* reaction W((CH3)3CN)2(CH3NCH2)(N(CH3)2)* → W((CH3)3CN)2(N(CH3)2)* + CH3NCH2* on W(110): rev-vdW-DF2 (remark: this method missed its lab check; the barrier may be too low, as DFT didn't follow the whole path; an earlier saddle may be higher) activation barrier relative to the adsorbed reactant 0.36 eV
* decomposition of surface-bound SiH$_2$F to surface-bound SiH$_2$ and fluorine adatom on Mo(111): rev-vdW-DF2 (remark: this method missed its lab check) activation barrier relative to the adsorbed reactant 0.41 eV
* decomposition of surface-bound CHCHO to surface-bound C$_2$H$_2$ and oxygen adatom on Ru(10$\bar{1}$1): optB88-vdW//rev-vdW-DF2 (remark: the same calculation in rev-vdW-DF2 missed its lab check) activation barrier relative to the adsorbed reactant 0.59 eV
* reaction SiCl3CH3* → SiCl2CH3* + Cl* on Si-terminated ZrSi2(021) (axes c < a < b): optB88-vdW//rev-vdW-DF2 (remark: the same calculation in rev-vdW-DF2 missed its lab check; DFT didn't follow the whole path) activation barrier relative to the adsorbed reactant 0.35 eV, transition-state energy relative to the gas-phase reactant -0.16 eV
* CH$_2$OH* fragmentation step giving CH$_2$* + OH* on a RhAl(110) slab with an Al/Rh mixed termination: RPBE//rev-vdW-DF2 activation barrier relative to the adsorbed reactant 0.57 eV
* reaction Ti(CH2)* → Ti* + CH2* on Si-terminated C49-TiSi2(021) (axes a < c < b): RPBE//rev-vdW-DF2 (remark: the saddle has no imaginary mode on a rigid slab; an earlier saddle may be higher) activation barrier relative to the adsorbed reactant 0.23 eV
* decomposition of surface-bound CH$_3$CH$_2$CH$_2$C to surface-bound CH$_3$CH$_2$CHC and hydrogen adatom on Rh(211): RPBE//rev-vdW-DF2 activation barrier relative to the adsorbed reactant 0.39 eV
* the reaction C2H5* → C2H4* + H* on Al/Ir-terminated IrAl(110): rev-vdW-DF2 (remark: this method missed its lab check) activation barrier relative to the adsorbed reactant 0.55 eV
* reaction Al(CH3CH(CH2)CH3)3* → Al(CH3CH(CH2)CH3)2* + CH3CH(CH2)CH3* on Al-terminated θ-CuAl2(001) precovered with 1.1 acac per nm², 1.83 nm² cell, acac: acetylacetonate: RPBE//rev-vdW-DF2 (remark: the surface itself rearranges; the barrier may be too high, as the path starts above the reactants' lowest state; the layer rearranges into a higher form than its reference, and a lower one may exist; the reactant is unbound in this method, so this means little) activation barrier relative to the adsorbed reactant 0.35 eV
* the reaction Al(CH3CH(CH2)CH3)(EtCp)* → Al(CH3CH(CH2)CH3)* + (EtCp)* on Al-terminated RuAl(100): rev-vdW-DF2 (remark: this method missed its lab check) activation barrier relative to the adsorbed reactant 0.92 eV
* elementary step Al(CH$_3$)F* + * → AlF* + CH$_3$* on Al-terminated Al$_3$Ti(110): r2SCAN+rVV10//rev-vdW-DF2 (remark: the same calculation in rev-vdW-DF2 missed its lab check; the top lies below the separated reactants or products) activation barrier relative to the adsorbed reactant 0.57 eV
* the reaction CHNH* → HCN* + H* on Co/Si-terminated CoSi(100): rev-vdW-DF2 (remark: this method missed its lab check) activation barrier relative to the adsorbed reactant 1.56 eV
* SiH$_3$* → SiH$_2$* + H* on the Si-terminated tetragonal MoSi$_2$(112) surface: rev-vdW-DF2 (remark: this method missed its lab check; the saddle has no imaginary mode on a rigid slab) activation barrier relative to the adsorbed reactant 0.28 eV
* reaction Co(iPr-dad)* → Co* + iPr-dad* on Al/Co-terminated CoAl(110), iPr-dad: 1,4-diisopropyl-1,4-diazabutadiene: optB88-vdW//rev-vdW-DF2 (remark: the same calculation in rev-vdW-DF2 missed its lab check; the program warned about an electronic state; DFT didn't follow the whole path) activation barrier relative to the adsorbed reactant 0.84 eV
* the reaction Mo(NH)Br* → MoBr* + NH* on Mo/N-terminated β-Mo2N(001): optB88-vdW//rev-vdW-DF2 (remark: the same calculation in rev-vdW-DF2 missed its lab check; the surface itself rearranges; a much lower path may exist) activation barrier relative to the adsorbed reactant 1.19 eV
* the reaction TiCl4* → TiCl3* + Cl* on Si-terminated TiSi(210) (axes b < c < a): optB88-vdW//rev-vdW-DF2 (remark: the same calculation in rev-vdW-DF2 missed its lab check) activation barrier relative to the adsorbed reactant 0.26 eV, transition-state energy relative to the gas-phase reactant -2.17 eV
* decomposition of chemisorbed or physisorbed ScBr$_3$ to surface-bound ScBr$_2$ and Br on Al/Sc-terminated Al$_3$Sc(111): r2SCAN+rVV10//rev-vdW-DF2 (remark: the same calculation in rev-vdW-DF2 missed its lab check) activation barrier relative to the adsorbed reactant 0.87 eV, transition-state energy relative to the gas-phase reactant -2.49 eV
* the reaction CH3CHCH2* → CH2CHCH2* + H* on Al/Ni-terminated NiAl(110): r2SCAN+rVV10//rev-vdW-DF2 (remark: the same calculation in rev-vdW-DF2 missed its lab check) activation barrier relative to the adsorbed reactant 1.09 eV, transition-state energy relative to the gas-phase reactant 0.54 eV
* the reaction BHOCH(CH2N(CH3)2)(CH3)* → dmap* + BH* on Cu(111), dmap: 1-dimethylamino-2-propoxide: r2SCAN+rVV10//rev-vdW-DF2 (remark: the same calculation in rev-vdW-DF2 missed its lab check) activation barrier relative to the adsorbed reactant 1.46 eV
* surface decomposition of CO$_2$* to CO* + O* on the Si termination of TaSi$_2$(10$\bar{1}$2): optB88-vdW//rev-vdW-DF2 (remark: the same calculation in rev-vdW-DF2 missed its lab check; the surface itself rearranges) activation barrier relative to the adsorbed reactant 0.42 eV